| formula | symmetry | method | result |
|---|---|---|---|
| C15H12FN3O2 | P-1 | r2SCAN+rVV10 shifted to the HSE06 gap | refractive index at long wavelengths 1.80; electronic permittivity 3.24; refractive index at 589 nm 1.87; birefringence at long wavelengths 0.368; birefringence at 589 nm 0.433; Abbe number 15 |
| Ba2Se3 | I41md | HSE06 hybrid DFT | calculated band gap 1.55 eV |
| AgTa2S4 | P3m1 | r2SCAN+rVV10 | permittivity at 633 nm (ε1) 8.0; permittivity at 633 nm (ε2) 4.1 |
| Ni2SrAsN | Cmcm | r2SCAN meta-GGA | mean Bader basin volume (Sr) 15.8 Å³; mean Bader basin volume (Ni) 12.5 Å³; mean Bader basin volume (As) 20.1 Å³; mean Bader basin volume (N) 13.0 Å³ |
| SrInMoF6 | P-31c | r2SCAN+U | net magnetic moment 0.33 μB per atom |
| Pt4Sr2As2P | I-4m2 | r2SCAN meta-GGA | plasma frequency 2.67 eV; rms Fermi velocity 2.72 ×10⁵ m/s; resistivity times mean free path 23.1 ×10⁻¹⁶ Ω m²; lowest plasma frequency 1.58 eV; highest plasma frequency 3.08 eV; resistivity times mean free path along best axis 17.4 ×10⁻¹⁶ Ω m² |
| Au2AgPdBa8 | P2/m | r2SCAN meta-GGA | field gradient Vzz (Pd) -1.38 ×10²¹ V/m²; field gradient's asymmetry (Pd) 0.69; quadrupole coupling size (Pd) 22.1 MHz; highest NQR line (Pd) 6.15 MHz; field gradient Vzz (Ag) 2.08 ×10²¹ V/m²; field gradient's asymmetry (Ag) 0.40 |
| Pt8Ca3Ge | R3m | r2SCAN meta-GGA | states at Fermi level with spin-orbit coupling 0.56 per eV per atom |
| Ni5GeB | P4/mmm | r2SCAN meta-GGA | absorption of a small sphere in water (400 to 700 nm) 16 μm²/μm³; absorption of a small sphere in water (700 to 1350 nm) 3.8 μm²/μm³ |
| PtBa5As2O | Cmc21 | r2SCAN+rVV10 | volume 32.1 Å³ per atom |
| SrLaAgSe3 | Cmcm | r2SCAN+rVV10 | band centre from the valence band top (filled shells, Se 4p) -1.94 eV |
| PuNaCs2F6 | Fm-3m | r2SCAN+U | volume 19.4 Å³ per atom |
| AuRb2As | Cmcm | r2SCAN+rVV10 | formation energy -0.58 eV per atom |
| CsFeS2O8 | P-3m1 | HSE06 hybrid DFT | calculated least direct gap 3.32 eV |
| NaIr4S8 | Cm | r2SCAN meta-GGA | states at Fermi level with spin-orbit coupling 0.33 per eV per atom; cohesive energy with spin-orbit coupling 4.49 eV/atom |
| Zr3MnNi8 | R3m | r2SCAN meta-GGA | formation energy -0.41 eV per atom |
| Al2NiSe4 | R-3m | r2SCAN+rVV10 | net magnetic moment 0.00 μB per atom |
| CaGdNi2Al4 | Amm2 | r2SCAN meta-GGA | field gradient Vzz (Ca) -2.83 ×10²¹ V/m²; field gradient's asymmetry (Ca) 0.66; quadrupole coupling size (Ca) 2.79 MHz; highest NQR line (Ca) 0.570 MHz; field gradient Vzz (Gd) 15.8 ×10²¹ V/m²; field gradient's asymmetry (Gd) 0.93 |
| Ba4Al3Ge5 | P-6m2 | r2SCAN meta-GGA | mean interband ε2 from 800 to 2500 nm 13 |
| Mg3Na2F8 | C2/m | r2SCAN meta-GGA | hole mass (along b) 4.5 m_e; hole mass (at 9° from the normal to the bc plane) 32 m_e |
| Rh3IrZn | C2/m | r2SCAN meta-GGA | states at Fermi level with spin-orbit coupling 1.00 per eV per atom; cohesive energy with spin-orbit coupling 4.84 eV/atom |
| Ag2SrBa5 | Immm | r2SCAN meta-GGA | states at the Fermi level 0.88 per eV per atom |
| Sn3CrV12 | Pmmm | r2SCAN meta-GGA | net magnetic moment 0.00 μB per atom |
| InPd8Te2 | C2/m | r2SCAN meta-GGA | bulk modulus 116 GPa |